Calculated properties

Ir-site W at the coincidence interface of IrAl(110) on O-terminated α-quartz SiO2(0001) (areal solute density 1/1.27 nm⁻², commensurate 10:6 surface cells, θ = 0°, ε(SiO2) = 1.4%, -0.6%) was studied in r2SCAN (remark: not checked against measurements; an idealized interface, with no sites tried inside the SiO2; the partner has distorted; the host has moments that may be an artifact; the conductor would break within itself first; the fracture surfaces are metastable; the bare oxygen-rich face may have a lower form), where its ΔEFS of a substitutional solute, bulk IrAl site to IrAl fracture surface (negative if bound) equals -1.88 eV.